DFT results

Compound & Space group & Theory & Remark & Calculated band gap [eV] & measured \\
\hline
NdCrAsO & #129 & r²SCAN & 4f levels left out & 0.00 & - \\
Sr-122 & #13 & r²SCAN & - & 0.00 & - \\
ZnTh(BO3)2 & #118 & LDA & - & 4.13 & - \\
tetragonal strontium hafnate & - & DD-r²SCANH with spin-orbit coupling & - & 6.74 & SrHfO3 (cubic perovskite, Pm-3m): band gap 6.1 eV \\